First-principles data

HISS predicts that the (110) facet of tetragonal Fe3GaAl2 (P4/mmm) (slab thickness = 8.1 Å) (remark: doubtful) has a workfunction of 4.37 eV.
GGA-PBEsol predicts that triclinic Ge5SeS5 (P1) has a mean atomic volume of 19.6 A^3/atom.
r²SCAN gives tetragonal InBi3Te4 (I4/mmm) a length of lattice vector a of 6.471 Å and a c lattice constant of 12.76 Å.
SevenNet-l3i5 (machine-learned potential) gives the Pb_Mg defect in orthorhombic MgSc3Au2 (Pmc21) (1 out of 4) a substitution energy E_sub of 0.02 eV.
HSE06 gives the (11-20) surface of Ni2CuAl2 (P3m1) (5.9 Å film) a workfunction of 4.53 eV.
GGA-PBEsol predicts that the (100) facet of orthorhombic rubidium hydrosulfide (RbHS) (Cmcm) (slab thickness = 12.2 Å) has an electron affinity of 1.39 eV.
HSE06 predicts that trigonal InGeGaTe3 (P3m1) has a DOS near EF (about ±0.4 eV) of 0.331 states/eV per atom.
rev-vdW-DF2 gives the Cu_Hf defect (6-fold site) in tetragonal Hf3Si2 (P4/mbm) (1 out of 18) (remark: doubtful: it includes the strain energy of another functional's geometry) a substitution energy E_sub of 2.98 eV.